Crystal	Case	Theory	Remark	Quadrupole coupling C_Q of ¹⁷O [MHz]	Field-gradient asymmetry η
amorphous InGaZnO4 of low density (5.53 g/cm³)	O atom (bonded to 2 In and 1 Zn; 2.88 Å from the defect) at an O vacancy holding one H (charge -1; as H on metal; the missing O was bonded to 1 Ga and 3 Zn; nearest metals Zn at 2.0 Å, Ga at 2.2 Å, Zn at 2.5 Å, Zn at 2.5 Å and Zn at 2.7 Å)	r2SCAN	such values missed their lab check; a learned potential made the glass; it may ionize in a larger cell; metals trap two of the electrons, and in HSE06 such forms are almost never as stable as charge +1	4.88	0.08